At the OFR2 level, Co4Ga3Pb (P4/mmm, No. 123) shows a density of states within about 0.2 eV of the Fermi level of 0.528 states/eV per atom, a spin polarisation near the Fermi level of -19.17 % and a largest spin moment on one atom of 0.719 μB. According to optPBE-vdW, Zr4CrS4 (I4/m, No. 87) has a formation energy of -1.31 eV/atom. At the N12 level, K4AuCuAsP (Cm) shows a hole mass (harmonic mean over directions) of 1.659 m_e. At the rSCAN level, Cd2AsN3 (Cmc21, No. 36) shows a calculated band gap of 0.77 eV. At the PET-MAD-S 1.6 (machine-learned potential) level, Mg3YTe4 (Cmmm, No. 65) (+1% biaxial strain in the (001) plane) shows a volume of 28.1 Å³/atom. According to HSE06, carbon disulphide (Cmce, No. 64) has a calculated smallest direct gap of 3.844 eV. At the r2SCAN level, Mo3Pt3Co2 (Pmm2, No. 25) shows a density of states within about 0.2 eV of the Fermi level of 0.766 states/eV per atom, a spin polarisation near the Fermi level of -20.89 % and a largest spin moment on one atom of 1.822 μB. According to r2SCAN, V3Mo3RhGa (R3, No. 146) has a lattice constant a of 6.891 Å, a lattice constant c of 8.359 Å, a density of 8.888 g/cm³ and a mean distance to the nearest neighbour of 2.480 Å. According to r2SCAN, Ga2Y3N5 (C2/m) has a hole mass (harmonic mean over directions) of 0.526 m_e. At the r2SCAN level, YAlN2 (C2/m, No. 12) shows a hole mass (harmonic mean over directions) of 0.421 m_e. At the LDA level, Sc4FeAl3 (P4/mmm, No. 123) shows a density of states within about 0.2 eV of the Fermi level of 0.400 states/eV per atom. According to r2SCAN, MoCo2PtSi5 (Cm) has a mean distance from the Pt site to its 8 nearest neighbours of 2.485 Å. According to PBEsol, ordered Mg0.75Zn0.25O (Cmmm, No. 65) (on the lattice of Mg3MnO4) (remark: doubtful) has a hole mass (harmonic mean over directions) of 6.894 m_e. At the r2SCAN+D3(BJ)-ATM level, ZrMoSi2C4 (P3m1, No. 156) (P3m1 order with 10% unlike pairs) shows a formation energy of 0.00 eV/atom. At the r2SCAN-L level, TiV5Mo2 (I4/mmm, No. 139) shows a density of states within about 0.2 eV of the Fermi level of 1.590 states/eV per atom. At the r2SCAN+D3(BJ) level, TiZrPtS6 (P3m1, No. 156) (at 2 GPa) shows a lattice constant a of 3.521 Å, a lattice constant c of 16.13 Å, a density of 5.048 g/cm³, a mean distance to the nearest neighbour of 2.448 Å, a shortest distance from Ti to its first shell of neighbours of 2.439 Å and a longest distance from Ti to its first shell of neighbours of 2.441 Å.